Simulation summary

Formula & Space group & Functional & Refractive index at 589 nm (at 20° from b) & Refractive index at 589 nm (nearly perpendicular to the bc plane) & Refractive index at 589 nm (at 20° from c) \\
\hline
BaAg$_2$OsBr$_8$ & #2 & r²SCAN+rVV10 shifted to the HSE06 gap & 2.18 & 1.99 & 2.36 \\